{"formula": "formation of MoH(OH)Cl4 from MoOCl4 and H2 via gas-phase addition", "xc": "ωB97X-D3(BJ)", "net charge on the Mo atom in reactant 1 by Hirshfeld partitioning [e]": 0.82, "d(H–H) of the reacting bond in the second reactant [Å]": 0.76, "MBO of the reacting H–H bond in reactant 2": 1.00}
{"formula": "gas-phase oxidative addition MoCp(CO)(NO) + SiH2Cl2 → Mo(SiH2Cl)CpCl(CO)(NO)", "xc": "ωB97X-V", "net charge on the Mo atom in reactant 1 by Hirshfeld partitioning [e]": 0.43}
{"formula": "formation of MoH(BH2O)Cl4 from MoOCl4 and BH3 via gas-phase addition", "xc": "ωB97X-D3(BJ)", "net charge on the Mo atom in reactant 1 by Hirshfeld partitioning [e]": 0.82, "length of the reacting B–H bond in the second reactant [Å]": 1.20, "Mayer bond order (MBO) of the reactive B–H bond in the second reactant": 0.98, "net atomic charge of B in the second reactant from Hirshfeld analysis [e]": 0.18}
{"formula": "the gas-phase reaction Mo(CO)5 + Si(OH)(NH2)3 → MoH(OSi(NH2)3)(CO)5", "case": "second reactant: a molecular model of a silanol on nitride; surface modeled: silicon nitride", "xc": "ωB97X-D3(BJ)", "net charge on the Mo atom in reactant 1 by Hirshfeld partitioning [e]": 0.27, "length of the reacting H–O bond in the second reactant [Å]": 0.96, "Mayer bond order (MBO) of the reactive H–O bond in the second reactant": 0.94}
{"formula": "gas-phase reaction MoOF4 + Si(NH2)(OSiH3)3 → Mo(NHSi(OSiH3)3)(OH)F4", "case": "second reactant: a molecular model of an amino group on oxide; surface modeled: silicon oxynitride", "xc": "ωB97X-D3(BJ)", "net charge on the Mo atom in reactant 1 by Hirshfeld partitioning [e]": 1.13, "length of the reacting H–N bond in the second reactant [Å]": 1.01, "Mayer bond order (MBO) of the reactive H–N bond in the second reactant": 0.93}
{"formula": "the gas-phase oxidative addition Mo(CO)5 + CH3CH2I → Mo(C2H5)I(CO)5", "xc": "ωB97X-D3(BJ)", "net charge on the Mo atom in reactant 1 by Hirshfeld partitioning [e]": 0.27, "length of the reacting C–I bond in the second reactant [Å]": 2.13, "Mayer bond order (MBO) of the reactive C–I bond in the second reactant": 1.03, "q_Hirshfeld(C) at the reaction site in reactant 2 [e]": -0.08}
{"formula": "gas-phase reaction MoOF4 + HOSiH2OSiH2OH → Mo(OSiH2OSiH2OH)(OH)F4", "case": "second reactant: a molecular model of a pair of neighbouring silanols; surface modeled: silica", "xc": "ωB97X-D3(BJ)", "net charge on the Mo atom in reactant 1 by Hirshfeld partitioning [e]": 1.13, "H-O distance (shorter reacting bond in the second reactant) [Å]": 0.96, "H-O Mayer bond order (shorter reacting bond in the second reactant)": 0.94, "H-O distance (longer reacting bond in the second reactant) [Å]": 0.97, "H-O Mayer bond order (longer reacting bond in the second reactant)": 0.93}
{"formula": "formation of Mo(OH)F4I from MoOF4 and HI via gas-phase addition", "xc": "ωB97X-D3(BJ)", "net charge on the Mo atom in reactant 1 by Hirshfeld partitioning [e]": 1.13, "length of the reacting H–I bond in the second reactant [Å]": 1.61, "Mayer bond order (MBO) of the reactive H–I bond in the second reactant": 0.99}
{"formula": "gas-phase oxidative addition Mo(CH2CHCH2)Cp(CO) + Si2H6 → Mo(CH2CHCH2)(SiH3)2Cp(CO)", "xc": "ωB97X-D3(BJ)", "net charge on the Mo atom in reactant 1 by Hirshfeld partitioning [e]": 0.43, "d(Si–Si) of the reacting bond in the second reactant [Å]": 2.33, "MBO of the reacting Si–Si bond in reactant 2": 0.95, "q_Hirshfeld(Si) at the reaction site in reactant 2 [e]": 0.2}
{"formula": "gas-phase oxidative addition MoCp2 + CH4 → MoH(CH3)Cp2", "xc": "ωB97X-D3(BJ)", "net charge on the Mo atom in reactant 1 by Hirshfeld partitioning [e]": 0.36, "length of the reacting C–H bond in the second reactant [Å]": 1.10, "Mayer bond order (MBO) of the reactive C–H bond in the second reactant": 1.00, "net atomic charge of C in the second reactant from Hirshfeld analysis [e]": -0.17}
{"formula": "the gas-phase addition MoO2Cl2 + CH3OH → MoO(CH3O)(OH)Cl2", "xc": "ωB97X-D3(BJ)", "net charge on the Mo atom in reactant 1 by Hirshfeld partitioning [e]": 0.89, "length of the reacting H–O bond in the second reactant [Å]": 0.96, "Mayer bond order (MBO) of the reactive H–O bond in the second reactant": 0.98}